Computed values

[HSEsol] Pt2Fe7 (P-31m, no. 162): net magnetic moment μ = 2.5 μB/atom
[r²SCAN+D3(BJ)] ZrS2 (P63mc), -1.5% biaxial strain in the (0001) plane: V/N = 22 A^3/atom
[DFT (PBEsol)] Hf3ZrMo6Cr2 (R3m, no. 160): lowest zone-center optical phonon frequency (negative if imaginary) = 90.05 cm⁻¹
[DFT (LDA)] HfPt2B2 (I4/mmm): E_f = -0.6 eV per atom
[r²SCAN+SOC] CaMgInZn3 (I4/mmm): E_f = -0.1 eV per atom
[mBJ] Cs4Pt2S2TeSe (Cm, no. 8) (remark: doubtful): electron effective mass m* = 1.15 m_0
[HSE12s] Ta6NiPt3 (Amm2): V/N = 16 A^3/atom
[DFT (r2SCAN)] CaAuF5 (P-1), -1% biaxial strain in the (001) plane: V/N = 17 A^3/atom
[hybrid DFT (HSE06)] Cu3Ir (I4/mmm, no. 139): V/N = 13 A^3/atom
[HSE03] SrAuIn2Ge (I4mm, no. 107), uniaxial [110] strain of +1%: V/N = 25 A^3/atom
[HISS] Ba2MgCdAu4Zn4 (C2/m, no. 12), keeping the Ba2MgInAu4Zn4 lattice: average DOS within approximately ±0.4 eV of the Fermi level = 0.380 states/eV per atom
[DFT (LDA)] potassium ozonide (KO3) (P21, no. 4) (remark: doubtful: differences from other cells or methods may come from unequal k-meshes, smearings or other settings): lowest zone-center optical phonon frequency (negative if imaginary) = 34.47 cm⁻¹
[SCAN] Zn2Al2Se3Te2 (P-3m1, no. 164): electron effective mass m* = 0.32 m_0
[DFT (PBEsol)] CaWF6 (Fm-3m, no. 225): G_VRH = 22.47 GPa, aggregate Young's modulus Y (VRH) = 60.13 GPa, elastic stiffness coefficient c11 = 161.4 GPa, elastic stiffness coefficient c12 = 12.04 GPa, elastic stiffness coefficient c44 = 6.95 GPa, polycrystalline Poisson's ratio ν (Hill average) = 0.338
[DFT (PBEsol)] Fr2MoAgBr6 (Fm-3m) (remark: without LO-TO splitting): ω_max(Γ) = 210 cm⁻¹
[DFT (PBEsol)] YPt2Zn (P4/mmm, no. 123): orientation-averaged ρλ product = 10.99 10⁻¹⁶ Ω m², resistivity–mean free path product in the basal plane = 14.93 10⁻¹⁶ Ω m², c-axis resistivity–mean free path product = 7.192 10⁻¹⁶ Ω m², polycrystalline Poisson's ratio ν (Hill average) = 0.379, v_L (polycrystal) = 3.876 km/s, transverse acoustic velocity v_T in polycrystalline form = 1.710 km/s
[hybrid DFT (HSE06)] WTi5N3 (P3m1, no. 156): calculated bandgap = 0.0 eV
[r²SCAN+D3(BJ)] Rb2CaBr2I2 (I4/mmm, no. 139): V/N = 41 A^3/atom
[rMS-RPBEl] NbCo4Al (F-43m, no. 216): average DOS within approximately ±0.2 eV of the Fermi level = 1.159 states/eV per atom
[PET-OMat-S (machine-learned potential)] HfMo2Si2C5 (R3m, no. 160): E_f = 0.2 eV per atom
[DFT (r2SCAN)] Ga4AlN5 (R3m, no. 160): theoretical density = 5.581 g/cc, average nearest-neighbor distance ⟨d_NN⟩ = 1.928 Å, cell length a = 3.162 Å, length of lattice vector c = 38.74 Å, average distance from the Ga site to its 4 nearest neighbors = 1.944 Å
[r²SCAN+D3(BJ)-ATM] La2YF3Br6 (C2/m, no. 12): hole conductivity effective mass (directional harmonic mean) = 1.679 m_0, highest Γ-point phonon frequency of the simulation cell = 462.1 cm⁻¹
[hybrid DFT (HSE06)] BaMgCu (P4/nmm, no. 129): calculated bandgap = 0.0 eV
[PET-MAD-S 1.6 (machine-learned potential)] Cu2GaBTeSe3 (P1, no. 1): G_VRH = 34.50 GPa, aggregate Young's modulus Y (VRH) = 88.63 GPa, highest Γ-point phonon frequency of the simulation cell = 513.9 cm⁻¹, ΔE_mix vs. I-4 Cu2GaBSe4 and I-4 Cu2GaBTe4 = 15.38 meV atom⁻¹, polycrystalline Poisson's ratio ν (Hill average) = 0.284, v_L (polycrystal) = 4.453 km/s
[GAM] Sr2NiCuSb2 (P-6m2, no. 187): E_f = -0.3 eV per atom
[mBJ] BaZn2MgSi2O8 (P-3, no. 147) (remark: doubtful): hole conductivity effective mass (directional harmonic mean) = 5.057 m_0
[HSE12s] In2Te (P-3m1, no. 164): calculated bandgap = 0.0 eV
[PET-OMat-S+D3(BJ) (machine-learned potential)] InGa3TeSe3 (Cm, no. 8): E_f = -0.4 eV per atom
[PET-MAD-S 1.6 (machine-learned potential)] Na4ZnAs2 (R-3m, no. 166), -1.6% (0001) biaxial strain: ΔE vs. the undeformed cell = 2.113 meV atom⁻¹, average in-plane stress (tensile positive) = -0.839 GPa
[LC-ωPBE] Rb4Br3I (Cmmm, no. 65): lowest zone-center optical phonon frequency (negative if imaginary) = 30.25 cm⁻¹
[DFT (r2SCAN)] NaPSe2 (R-3m, no. 166): electron effective mass m* = 0.17 m_0
[PET-OMat-S (machine-learned potential)] delta-WN (P-6m2), +5.4% shear strain between [1-100] and [11-20]: lowest zone-center optical phonon frequency (negative if imaginary) = 326.7 cm⁻¹